Calculated properties

1. Zn12Cu3Mg2Sr2 in R-3m, rhombohedral, (01-12) facet: r²SCAN work function 3.39 eV